First-principles data

Calculations on a surface Hf atom (bonded to 6 O, and to Cl of the adsorbate; 1.3 Å below the adsorbate-free surface's top heavy atom; one of 2 alike) beside intact adsorbed MoOCl4 on bare monoclinic HfO2(-111) (coverage 0.76 per nm²) with PBEsol ΔSCF on r2SCAN+rVV10 geometries (remark: its lab check passed, but had no case like this; its calibration, in a metal, may not carry over; less sure for a transition metal in a compound) yield a Hf 4f7/2 binding energy (referenced to the vacuum level of the adsorbate-free surface, calibrated to one measured line) of 21.27 eV.

Calculations on an O vacancy near the interface of SiO2 on a Si0.5Ge0.5(001) layer strained to the Si lattice (5.7 Å into the amorphous SiO2 from interface 1, total charge 0, reaction: Si-Si + a free H atom → Si• + H-Si, or a bridge of H) with r2SCAN+rVV10 + transition-state theory with a kT/h prefactor (remark: one path at one site in one model; not checked against measurements) yield a log10 of the reverse-reaction rate per second with zero-point vibrational energy correction, 125 °C of -5.5 and a log10 of the reverse-reaction rate per second with zero-point vibrational energy correction, 400 °C of 2.2.